DFT results

Task: estimate the PBEsol on HSE06 geometries result for Ir in an interstitial position (Irᵢ) in hexagonal GaN (charge 0, spin 1/2, about Cs symmetry, nucleus: Ga with 4 N at 1.88 to 1.96 Å, 3.63 Å from the atom with the most spin, mean of 2 alike) (remark: the isotropic part lacks core polarization).
Answer: isotropic ⁶⁹Ga hyperfine coupling a 15.4 MHz and axial ⁶⁹Ga hyperfine coupling b (A∥ = a + 2b) 3.68 MHz